rhombohedral Ba3SiO(10-14) slab (space group R-3c) by r2SCAN+rVV10 → ionization potential 1.78 eV
monoclinic La11TcTe12S6 (space group Cm) by r2SCANh → calculated band-gap energy 1.32 eV
orthorhombic Gd3GaO6 (space group Cmc2_1) by an estimate of Ce³⁺'s light (r2SCAN+U ΔSCF and a learned potential's force constants, scaled to measurement) → estimated Ce³⁺ 5d→4f emission energy 2.54 eV
PbMgGa2O4(OH)4 (space group Pm) by HSE06+D3 → formation enthalpy -1.53 eV/atom
BiAlTeO6 (space group Pna21) by r2SCAN → G 96 GPa, E 240 GPa
orthorhombic Pd2Cu(031) slab (space group Immm) by r2SCAN → surface energy σ 1.51 J/m^2
K2Dy2Cu4Sc2S9 (space group C2/m) by r2SCAN → volume 20.1 Å^3/atom
orthorhombic TaWTcC2N (space group Amm2) by r2SCAN → bulk modulus 382 GPa
YMgB5O10 (space group P21/c) by HSE06 → calculated smallest direct gap 8.01 eV
monoclinic CsGaSi3P4(001) slab (space group P2_1/m) by band alignment in G0W0 (on r2SCAN's bands) → G0W0 ionization potential 2.31 eV, depth of the G0W0 conduction band minimum below the vacuum level at the most stable surface -0.11 eV
monoclinic CsBeSi3P5 (space group C2/c) by r2SCAN+rVV10 → average surface energy γ_avg of the Wulff particle 0.64 J/m^2, Wulff area ratio A_{hkl}/A_total for the dominant form 57 %, flatness of the Wulff construction 2.56, Wulff shape elongation 1.03, sphericity of the Wulff shape 0.77, formation energy of a 5 nm nanoparticle -0.322 eV/atom
cubic AlReO5 (space group P-43m) by PBEsol → magnetization M 0.00 μB/atom
V2Ni2Pt (space group C2/m) by r2SCAN → volume 12.6 Å^3/atom
hexagonal Sr4Ag3As4 (space group P6_3/mmc) by PBEsol → volumetric mass density 5.75 g cm⁻³, formation energy ΔEcp relative to the most competing phases 38 meV/atom, total density of states (TDOS) at EF 0.34 per eV per atom
rhombohedral Sc2NSe (space group R-3m) by r2SCAN → volume 15.4 Å^3/atom
tetragonal LaCuAl3 (space group P4/nmm) by r2SCAN (remark: the magnetic order is undecided) → magnetization M 0.10 μB/atom
Ru3B (space group P-31m) by r2SCAN → magnetization M 0.00 μB/atom
1T-tin(IV) selenide by r2SCAN+rVV10 → volumetric mass density 5.80 g cm⁻³, formation energy ΔEcp relative to the most competing phases -64 meV/atom, cohesive energy 3.37 eV/atom [lab value: density 6.01 g/cm³ (trigonal), cohesive energy 3.03 eV per atom (heats of formation)]
Co2MnSn (space group Fm-3m), (210) surface by r2SCAN → workfunction 4.22 eV
monoclinic LiAg3Te2(001) slab (space group P2_1/c) by r2SCAN → surface energy σ 0.27 J/m^2
monoclinic AgMgPS4 (space group Pc) by r2SCAN+rVV10 → volumetric mass density 3.27 g cm⁻³, cohesive energy 3.64 eV/atom
orthorhombic Ac3ThRh4 (space group Pmm2) by r2SCAN → magnetization M 0.00 μB/atom
monoclinic V3(PO4)2 (vanadium(II) phosphate) (space group P2_1/c) by r2SCAN+U → volumetric mass density 3.78 g cm⁻³, formation energy ΔEcp relative to the most competing phases 22 meV/atom
tetragonal Cs3Nb8O12(001) slab (space group I4/mmm) by r2SCAN → surface energy σ 0.10 J/m^2
CuBe3AlO5 (space group R3m) by r2SCAN → calculated band-gap energy 2.84 eV
W2Te3Se (space group P3m1) by r2SCAN+rVV10 (remark: with spin-orbit coupling) → formation energy ΔEcp relative to the most competing phases 57 meV/atom
LuCuI4 (space group Pc), (010) surface by r2SCAN → surface energy σ 0.04 J/m^2
tetragonal Pt4CdTlB2 (space group I-42m) by PBEsol → formation enthalpy -0.17 eV/atom
ScMg2BTe (space group P4/mmm) by r2SCAN+rVV10 → bulk modulus 67 GPa
monoclinic Li2BiAsS4 (space group P2_1) by r2SCAN+D4 → formation enthalpy -0.75 eV/atom
triclinic Ca2Cu6Pt7AuO24 (space group P-1) by HSE06 → calculated band-gap energy 1.47 eV
orthorhombic W3Re (space group Cmmm) by r2SCAN → G 159 GPa, E 411 GPa